First-principles data

Crystal  Space group  System  Functional  Maximum local spin moment [μB]
Mn3Hg3S4Te2  P3m1  on the lattice of Zn3Hg3S4Te2  HSE06 hybrid DFT  4.520